According to r²SCAN, Ac3O7V (space group P63) has a computed band gap of 3.07 eV.
According to HSE06, Ga12O19Sr magnetoplumbite has a computed band gap of 4.04 eV.